Computed values

Q: What does r²SCAN on HSE06 geometries give for a Zr-for-Hf substitution next to a Ba-for-Hf substitution (ZrHf–BaHf) in m-hafnium oxide (charge -1, spin 1/2, about C1 symmetry, nucleus: Ba with 8 O at 2.38 to 3.28 Å, part of the defect, 4.43 Å from the atom with the most spin) (remark: this charge is never the stable one; the isotropic part lacks core polarization)?
A: The isotropic ¹³⁷Ba hyperfine coupling a is 96.0 MHz and the anisotropic ¹³⁷Ba hyperfine parameter b (A∥ = a + 2b) is 30.8 MHz.